crystal, system, functional, remark, C_Q(¹⁷O) [MHz]
amorphous InGaZnO4 (cooled at 270 K/ps), "O atom (bonded to 2 Ga and 1 Zn; 2.84 Å from the defect) at interstitial H (charge -1; as a hydroxyl; nearest metals Ga at 2.6 Å, Zn at 2.6 Å, Ga at 2.7 Å, Zn at 2.7 Å and In at 3.0 Å)", LAK on r2SCAN geometries, "such values missed their lab check; a learned potential made the glass; it may ionize in a larger cell; metals trap two of the electrons, and in HSE06 such forms are almost never as stable as charge +1; includes a lasting rearrangement of the glass", 5.37